We ran DFT-r2SCAN on Ta₂Co₂GaSb (I-42d) and found that its bulk modulus B0 is 188 GPa. When BaAuZn₃ (I4mm) is calculated with DFT-r2SCAN, the bulk modulus B0 is 56 GPa. We ran r2SCAN+U on beta-CrPO₄ (Cmcm) and found that its bulk modulus B0 is 134 GPa. We ran DFT-r2SCAN on Ca₂Fe₂Ge₂C (C2/m) and found that its bulk modulus B0 is 74 GPa. We ran DFT-r2SCAN on Ba2SrAg2 (P4/mbm) and found that its bulk modulus B0 is 21 GPa. When MgZnW₂N₄ (P-3m1) is calculated with DFT-r2SCAN, the bulk modulus B0 is 284 GPa. When UPtGa (P-62m) is calculated with DFT-r2SCAN, the bulk modulus B0 is 126 GPa. When Co2NiGa3 (P4/mmm) is calculated with DFT-r2SCAN, the bulk modulus B0 is 178 GPa. We ran r2SCAN+rVV10 on Y₅AgSe₈ (F-43m) and found that its bulk modulus B0 is 58 GPa. When SrFe₂In₉ (P6/mmm) is calculated with DFT-r2SCAN, the bulk modulus B0 is 49 GPa. We ran DFT-r2SCAN on ZrSiSb (P4/nmm) and found that its bulk modulus B0 is 112 GPa. We ran DFT-r2SCAN on Li₇Nb₁₂O₂₄ (P-1) and found that its bulk modulus B0 is 124 GPa. When Ca₅PdGa₂ (I4/mcm) is calculated with DFT-r2SCAN, the bulk modulus B0 is 36 GPa. We ran DFT-r2SCAN on Cu₇Ag (P4/mmm) and found that its bulk modulus B0 is 151 GPa. We ran r2SCAN+U on MnFe(BO3)2 (P-1) and found that its bulk modulus B0 is 177 GPa. When YV₂Ir₂ (I4/mmm) is calculated with DFT-r2SCAN, the bulk modulus B0 is 173 GPa. When Ag₄SiSe₄ (Cm) is calculated with DFT-r2SCAN, the bulk modulus B0 is 44 GPa. When Cr₂HfS₄ (C2/m) is calculated with DFT-r2SCAN, the bulk modulus B0 is 74 GPa. When telluropalladinite (Pd₉Te₄) is calculated with DFT-r2SCAN, the bulk modulus B0 is 108 GPa. When Li₂RuO₃ (C2/m) is calculated with DFT-r2SCAN, the bulk modulus B0 is 130 GPa. When SrAl2Te4 (I422) is calculated with r2SCAN+rVV10, the bulk modulus B0 is 29 GPa. When MnCo₂AuN (P4/mmm) is calculated with DFT-r2SCAN, the bulk modulus B0 is 187 GPa. When Th(AsO₄)Cl (C2/m) is calculated with DFT-r2SCAN, the bulk modulus B0 is 94 GPa. When Rb₂ThF₆ (P-62m) is calculated with DFT-r2SCAN, the bulk modulus B0 is 47 GPa.